Calculated properties

TbCrO4 (Cmc21, No. 36)
functional: r²SCAN+U
remark: 4f moments left out
net magnetization: 0.17 Bohr magnetons per atom

PrTmF6 (Fm-3m)
functional: DFT (PBE)
remark: 4f moments left out
net magnetization: 0.00 Bohr magnetons per atom

Co3Ga (Fm-3m)
functional: DFT (r2SCAN)
formation energy from the elements: -0.08 eV atom⁻¹

La3NbSb5 (P-62m)
functional: DFT (r2SCAN)
cell volume per atom: 28.1 Å3/atom